Simulation summary

Q: What does MACE-MPA-0 (machine-learned potential) give for V4Ni3 (space group P6/mmm)?
A: The average volume per atom is 12.2 Å³ per atom.